[HSE06 on r2SCAN geometries] a-InGaZnO4 obtained at a quenching rate of 3 K ps⁻¹, H atom (of a hydroxyl; nearest O at 1.001 and 1.71 Å; its O has Zn at 2.00 Å (which has 5 O), Zn at 2.05 Å (4 O), In at 2.21 Å (5 O)) at interstitial H (charge +1; as a hydroxyl; nearest metals Zn at 2.4 Å, Zn at 2.4 Å, In at 2.5 Å, Ga at 2.6 Å and Ga at 2.9 Å) (remark: such values missed their lab check, which had only other elements; a learned potential made the glass; includes a lasting rearrangement of the glass): quadrupole coupling C_Q of ²H = 0.190 MHz, field-gradient asymmetry η = 0.08